Calculated properties

Q: What does r²SCAN give for the Σ21 (541)[-111] symmetric tilt grain boundary in fcc Cu?
A: The shortest Cu-Cu distance is 2.25 Å.